Formula; Space group; Case; Functional; Remark; Result
As1 I1 W1; P-6m2; at 1 GPa; DFT-LDA; -; DOS at EF 0.763 states/eV per atom
Ag4PdNiSn2; P-4m2; -; SCAN; doubtful; DOS at EF 0.392 states/eV per atom
CoPtPdZn; Pmm2; +2% biaxial strain in the (100) plane; r2SCAN meta-GGA; -; "DOS at EF 0.405 states/eV per atom; avg. Fermi velocity vF 5.927 10⁵ m/s; spin polarization ratio near the Fermi energy -38.55 %; maximum local spin moment 2.245 μB"
CaF2-type NiSi2; -; -; DFT-LDA; -; "DOS at EF 0.288 states/eV per atom; avg. Fermi velocity vF 6.688 10⁵ m/s; isotropic shear modulus μ (Hill approximation) 54.84 GPa; Hill Young's modulus EH 148.3 GPa; elastic stiffness coefficient c11 209.3 GPa; elastic stiffness coefficient c12 145.5 GPa"
Cd1 Ge1 S2; I4/mcm; +1.2% biaxial strain in the (001) plane; optB88-vdW; -; "DOS at EF 0.393 states/eV per atom; energy relative to the unstrained structure 0.587 meV atom⁻¹; mean in-plane stress (negative in compression) 0.297 GPa"
Cd1 N2 Si1; P-6m2; -; r²SCAN+rVV10; -; "DOS at EF 0.441 states/eV per atom; avg. Fermi velocity vF 4.092 10⁵ m/s"
antiperovskite Ni3InN; -; -; AM05; doubtful; DOS at EF 0.388 states/eV per atom
intermetallic La3ScIn4; I4mm; -; DFT (PBEsol); -; DOS at EF 1.043 states/eV per atom
HfN (hafnium nitride); P63/mmc; +1% biaxial strain in the (0001) plane; r2SCAN meta-GGA; -; DOS at EF 0.252 states/eV per atom
CuZnAlSb2 (copper zinc aluminum antimonide); Pmmm; -; r2SCAN meta-GGA; -; DOS at EF 0.379 states/eV per atom
O6 S1 W1; -; sheet; DFT (PBE); -; DOS at EF 0.131 states/eV per atom
ZrTiH4 (zirconium titanium hydride); C2/m; -3% biaxial strain in the (001) plane; TPSS; -; DOS at EF 0.301 states/eV per atom
PbGeAs2; R3m; -; rev-vdW-DF2; -; "DOS at EF 0.169 states/eV per atom; avg. Fermi velocity vF 3.840 10⁵ m/s"
CsRbFe4As4; Cmmm; -2.4% biaxial strain in the (100) plane; DFT-LDA; -; "DOS at EF 0.909 states/eV per atom; spin polarization ratio near the Fermi energy -72.54 %; maximum local spin moment 1.001 μB"
W2Mo3N5 (tungsten molybdenum nitride); P-6m2; +2.4% uniaxial strain along [0001], other dimensions held; r²SCAN+rVV10; doubtful; DOS at EF 0.622 states/eV per atom
MoWC2 (molybdenum tungsten carbide); P3m1; -; DFT (PBE); -; "DOS at EF 0.297 states/eV per atom; avg. Fermi velocity vF 3.210 10⁵ m/s"